Computed values

When gaseous NiCl2(cod) (name: dichloro(1,5-cyclooctadiene)nickel) is calculated with ωB97M-V//ωB97X-D3(BJ), the weight of Ni-centered 3d orbitals in the relaxed anion's excess-electron orbital is 81 %, the weight of Cl-centered 3p orbitals in the relaxed anion's excess-electron orbital is 13 % and the root-mean-square (RMS) radius of the orbital occupied by the extra electron in the geometry-optimized anion is 1.3 Å.
When gaseous Ni(dmap)2 (name: bis(1-dimethylamino-2-propoxo)nickel) is calculated with ωB97M-V//ωB97X-D3(BJ), the weight of Ni-centered 3d orbitals in the relaxed anion's excess-electron orbital is 90 %, the weight of O-centered 2p orbitals in the relaxed anion's excess-electron orbital is 8 % and the root-mean-square (RMS) radius of the orbital occupied by the extra electron in the geometry-optimized anion is 1.0 Å.
When gaseous Ni(O2CH)2 (name: bis(formato)nickel) is calculated with ωB97M-V//ωB97X-D3(BJ), the weight of Ni-centered 3d orbitals in the relaxed anion's excess-electron orbital is 86 %, the weight of Ni-centered 4s orbitals in the relaxed anion's excess-electron orbital is 11 % and the root-mean-square (RMS) radius of the orbital occupied by the extra electron in the geometry-optimized anion is 1.0 Å.
We ran ωB97M-V//ωB97X-D3(BJ) on gaseous Ni(OAc)2 (name: bis(acetato)nickel) and found that its weight of Ni-centered 3d orbitals in the relaxed anion's excess-electron orbital is 86 %, its weight of Ni-centered 4s orbitals in the relaxed anion's excess-electron orbital is 12 % and its root-mean-square (RMS) radius of the orbital occupied by the extra electron in the geometry-optimized anion is 1.0 Å.